{"compound": "carbon at a Σ5 (001) twist boundary in body-centered cubic molybdenum", "system": "solute in interstitial positions, 2.01 per nm² of boundary area", "method": "r²SCAN + Landauer transport", "remark": "this method missed its lab check on pure metals' clean boundaries; may not be converged", "ΔRA relative to the clean boundary [fΩ m²]": 0.2, "resistance–area product (RA) [fΩ m²]": 1.32, "mean electron reflectance [%]": 62.0, "area-normalised Landauer conductance, G/A [×10¹⁵ S/m²]": 0.4699}
{"compound": "W solute at the Cu Σ5(310)[001] STGB (fcc)", "system": "substituted for Cu, areal solute concentration 4.95 atoms/nm²", "method": "r²SCAN + Landauer transport", "remark": "this method missed its lab check on pure metals' clean boundaries; may not be converged", "ΔRA relative to the clean boundary [fΩ m²]": 0.816, "resistance–area product (RA) [fΩ m²]": 0.968, "mean electron reflectance [%]": 52.6, "area-normalised Landauer conductance, G/A [×10¹⁵ S/m²]": 0.5429}
{"compound": "C at the symmetric (10-12)[1-210] tilt GB in Ru (hcp)", "system": "solute in interstitial positions, 1.46 per nm² of boundary area", "method": "LAK + Landauer transport", "remark": "the same calculation in r2SCAN missed its lab check on pure metals' clean boundaries; may not be converged", "ΔRA relative to the clean boundary [fΩ m²]": -0.024, "resistance–area product (RA) [fΩ m²]": 0.526, "mean electron reflectance [%]": 47.9, "area-normalised Landauer conductance, G/A [×10¹⁵ S/m²]": 0.9107}
{"compound": "Mn-decorated Σ7(321)/[-111] STGB in fcc-Ir", "system": "substituted for Ir, areal solute concentration 1.21 atoms/nm²", "method": "r²SCAN + Landauer transport", "remark": "this method missed its lab check on pure metals' clean boundaries; what a magnetic solute adds depends strongly on the functional; may not be converged", "ΔRA relative to the clean boundary [fΩ m²]": 0.048, "resistance–area product (RA) [fΩ m²]": 0.803, "mean electron reflectance [%]": 61.7, "area-normalised Landauer conductance, G/A [×10¹⁵ S/m²]": 0.7677}
{"compound": "Cl solute at the Σ9 (221)[1-10] STGB in fcc Rh", "system": "substituted for Rh, areal solute concentration 4.62 atoms/nm²", "method": "LAK + Landauer transport", "remark": "the same calculation in r2SCAN missed its lab check on pure metals' clean boundaries; the solute changed the boundary's structure; may not be converged", "ΔRA relative to the clean boundary [fΩ m²]": 0.142, "resistance–area product (RA) [fΩ m²]": 0.538, "mean electron reflectance [%]": 55.1, "area-normalised Landauer conductance, G/A [×10¹⁵ S/m²]": 1.023}
{"compound": "Al substituting for Si at the Σ11 (113)[1-10] symmetric tilt grain boundary in fluorite CoSi2", "system": "2.13 solute atoms per nm²", "method": "LAK + Landauer transport", "remark": "the same calculation in r2SCAN missed its lab check on pure metals' clean boundaries; may not be converged", "ΔRA relative to the clean boundary [fΩ m²]": -0.48, "resistance–area product (RA) [fΩ m²]": 1.59, "mean electron reflectance [%]": 55.8, "area-normalised Landauer conductance, G/A [×10¹⁵ S/m²]": 0.3518}
{"compound": "Al_Ni substitution at the Σ3 (111)[1-10] STGB in CsCl-type NiAl", "system": "1.76 solutes per nm² of boundary", "method": "r²SCAN + Landauer transport", "remark": "this method missed its lab check on pure metals' clean boundaries; may not be converged", "ΔRA relative to the clean boundary [fΩ m²]": 0.068, "resistance–area product (RA) [fΩ m²]": 0.768, "mean electron reflectance [%]": 45.3, "area-normalised Landauer conductance, G/A [×10¹⁵ S/m²]": 0.5907}
{"compound": "Cu-decorated Σ7(321)/[-111] STGB in fcc-Al", "system": "substituted for Al, areal solute concentration 3.35 atoms/nm²", "method": "LAK + Landauer transport", "remark": "the same calculation in r2SCAN missed its lab check on pure metals' clean boundaries; may not be converged", "ΔRA relative to the clean boundary [fΩ m²]": 0.049, "resistance–area product (RA) [fΩ m²]": 0.438, "mean electron reflectance [%]": 37.5, "area-normalised Landauer conductance, G/A [×10¹⁵ S/m²]": 0.8561}